DFT results

| crystal | space group | system | theory | remark | A_iso(²⁹Si) [MHz] | anisotropic HF interaction constant b for ²⁹Si (defined by A∥ = a + 2b) [MHz] |
|---|---|---|---|---|---|---|
| diamond cubic Si | Fd-3m | Au on Si's site next to interstitial vanadium (V, which isn't a vacancy), charge 0, spin 1, about C3v symmetry, nucleus: Si with 4 Si at 2.33 to 2.36 Å, 4.79 Å from the atom with the most spin, mean of 3 alike | PBEsol on HSE06 geometries | the isotropic part lacks core polarization | -15.0 | -0.77 |
| β-Si3N4 | P63/m | Cd on Si's site, charge 0, spin 1, about Cs symmetry, nucleus: Si with 4 N at 1.71 to 1.73 Å, 1.73 Å from the atom with the most spin, mean of 3 alike | HSE06 | the isotropic part lacks core polarization | 13.7 | 0.19 |
| 4H-SiC | - | magnesium–fluorine complex (Mg(Si)–F(C)), 4H polytype, charge 0, spin 1/2, on the hexagonal site of C and the quasi-cubic site of Si, about C1 symmetry, nucleus: Si with 4 C at 1.87 to 1.90 Å, 3.11 Å from the atom with the most spin | r²SCAN on HSE06 geometries | this charge is never the stable one; the isotropic part lacks core polarization | -19.7 | -1.10 |
| low quartz (SiO2) | - | sodium–magnesium complex (Na(i)–Mg(Si)), charge 0, spin 1/2, about C1 symmetry, nucleus: Si with 4 O at 1.60 to 1.64 Å, 1.64 Å from the atom with the most spin | r²SCAN on HSE06 geometries | the isotropic part lacks core polarization | 20.4 | -1.26 |
| zircon-type HfSiO4 | - | lanthanum–lanthanum complex (La(Hf)–La(Hf)), charge -1, spin 1/2, about C2h symmetry, nucleus: Si with 4 O at 1.60 to 1.61 Å, 1.61 Å from the atom with the most spin, mean of 2 alike | r²SCAN on HSE06 geometries | the isotropic part lacks core polarization | 12.9 | -0.32 |
| zincblende Si0.5Ge0.5 | F-43m | silicon-site manganese, an ordered alloy, charge -1, spin 2, about Cs symmetry, nucleus: Si with 4 Ge at 2.39 to 2.41 Å, 3.94 Å from the atom with the most spin, mean of 2 alike | PBEsol on HSE06 geometries | may be spin-contaminated; the isotropic part lacks core polarization | -5.03 | 0.18 |